Computed values

Q: What does r2SCAN meta-GGA give for ScCo4Zn8 [I4/mmm]?
A: The cell volume per atom is 13.6 Å3/atom.

Task: estimate the r2SCAN meta-GGA result for AgAlCr4Te8 [F-43m].
Answer: cell volume per atom 27.2 Å3/atom

Q: What does r2SCAN meta-GGA give for orthorhombic ZrIrZn [Pnma, No. 62]?
A: The cell volume per atom is 17.1 Å3/atom.

Q: What does r2SCAN meta-GGA give for rhombohedral Cu₃Al₂ [R3̄m, No. 166]?
A: The cell volume per atom is 12.6 Å3/atom.